{"compound": "Ga dangling bond (backed by three N) with Si in place of the Ga near the interface of SiO2 on the polar faces of GaN", "system": "0.6 Å deep in GaN, interface 1, Ga-face (0001) GaN/SiO₂", "method": "HISS", "remark": "one site in one model; shallow levels aren't counted", "stable charge state q at E_F = E_V (GaN) [e]": 2, "equilibrium charge state with E_F at the conduction band edge of GaN [e]": 0.00}
{"compound": "interstitial H near the interface of pseudomorphic Al0.25Ga0.75N on GaN(0001)", "system": "2.7 Å into the GaN from interface 1, the Ga face, (0001), of GaN against Al0.25Ga0.75N, bonded to 1 N at charge +1, bonded to 3 Ga at charge -1", "method": "DFT-r2SCAN", "remark": "one site in one model; shallow levels aren't counted; its depth differs with its charge", "stable charge state q at E_F = E_V (GaN) [e]": 1, "equilibrium charge state with E_F at the conduction band edge of GaN [e]": -1}
{"compound": "dangling bond on an N atom bonded to three Ga, near the Al₂SiO₅–GaN(0001) interface", "system": "1.2 Å deep in GaN, interface 2, N-face (0001̄) GaN/Al₂SiO₅", "method": "DFT-HSE06", "remark": "one site in one model; shallow levels aren't counted", "stable charge state q at E_F = E_V (GaN) [e]": 0.00, "equilibrium charge state with E_F at the conduction band edge of GaN [e]": -1}
{"compound": "oxygen vacancy (V_O) in the vicinity of the Al₂O₃/GaN(0001) interface", "system": "0.8 Å deep in a-Al₂O₃ on Ga-face GaN (0001), interface 1", "method": "TASK", "remark": "one site in one model; shallow levels aren't counted; a lower structure may be missing", "stable charge state q at E_F = E_V (GaN) [e]": 2, "equilibrium charge state with E_F at the conduction band edge of GaN [e]": 0.00}